DFT results

When ScZnGaAl [Pmmm] is calculated with r²SCAN, the mean density of states in a window of roughly ±0.2 eV centred on E_F is 0.280 states/eV per atom, the average electron speed at the Fermi level is 8.132 10⁵ m/s, the Drude plasma energy ħω_p averaged over directions is 5.693 eV and the mean ρ_0 × λ over crystal directions is 13.84 10⁻¹⁶ Ω m².
When CaCdAl8O14 [C2] (-0.75% [010] uniaxial strain) is calculated with r²SCAN, the static k value is 8.7.
When Cu2In4SbAsTe4 [C222] is calculated with r²SCAN, the calculated density is 5.806 g/cm^3, the mean NN distance is 2.638 Å, the unit cell dimension a is 6.284 Å, the unit cell dimension b is 18.74 Å, the cell parameter along the c axis is 6.282 Å and the average distance from the As site to its 4 nearest neighbors is 2.658 Å.
We ran vdW-DF2 on Nb3W5 [Im-3m] and found that its lowest zone-center optical phonon frequency (negative if imaginary) is 124.7 cm⁻¹.
When Hf2Ge [I4/mcm] (+4.5% uniaxial strain along [100]) is calculated with HISS+SOC (remark: doubtful), the mean density of states in a window of roughly ±0.2 eV centred on E_F is 0.292 states/eV per atom.
When GeIn4STe6 [P-3m1] (lattice parameters set to GeAs4STe6 values) is calculated with rVV10, the mean density of states in a window of roughly ±0.4 eV centred on E_F is 0.420 states/eV per atom.
When ordered GaAs0.25P0.25Sb0.5 [I-4] (+1.5% strain along the [100] axis, no transverse cell relaxation) is calculated with r²SCAN, the E(ε) − E(0) is 1.826 meV atom⁻¹ and the uniaxial normal stress (compression negative) is 1.556 GPa.
When In3Ga2AlSb6 [C222] is calculated with r²SCAN+D3(BJ)-ATM, the atomic volume is 31.6 Å³/atom.
When ordered ZnS0.25Se0.75 [P3m1] (P = 4.5 GPa) is calculated with Stillinger-Weber (force field) (remark: without LO-TO splitting), the maximum zone-center phonon frequency (no LO-TO splitting) is 462 cm⁻¹.
We ran GGA-PBEsol on Ti2WIn [P4/mmm] and found that its elastic modulus C13 is 107.9 GPa, its elastic modulus C33 is 183.5 GPa, its elastic modulus C44 is 80.31 GPa, its ν_VRH is 0.292, its polycrystalline longitudinal sound velocity is 4.998 km/s and its speed of sound (shear waves, polycrystal) is 2.710 km/s.
When CsLi2CeCl6 [R-3] is calculated with GGA-PBEsol, the calculated density is 2.648 g/cm^3, the mean NN distance is 2.656 Å, the unit cell dimension a is 6.644 Å, the cell parameter along the c axis is 24.59 Å and the average distance from the Li site to its 6 nearest neighbors is 2.594 Å.
We ran rev-vdW-DF2 on LiSnBr3 [P21/m] and found that its heat of formation is -1.29 eV atom⁻¹.
When CrCu3Te2Se2 [Cmm2] is calculated with MACE-MPA-0 (machine-learned potential), the VRH shear modulus G is 14.42 GPa, the Young's modulus (Voigt–Reuss–Hill average) is 36.11 GPa, the highest zone-center phonon frequency of the computed cell is 294.8 cm⁻¹, the E_mix (ref. CrCu3Se4 and CrCu3Te4, both P-43m) is -5.233 meV atom⁻¹, the ν_VRH is 0.252 and the polycrystalline longitudinal sound velocity is 2.824 km/s.
We ran r²SCAN on W2IrRh [Pmm2] and found that its heat of formation is -0.22 eV atom⁻¹.
We ran GGA-PBEsol on NaBaZr2O6 [P4/mmm] (remark: without LO-TO splitting) and found that its maximum zone-center phonon frequency (no LO-TO splitting) is 745 cm⁻¹.
We ran GGA-PBEsol on Mg4ZnSe5 [R3m] (at 1.5 GPa) and found that its atomic volume is 24.7 Å³/atom.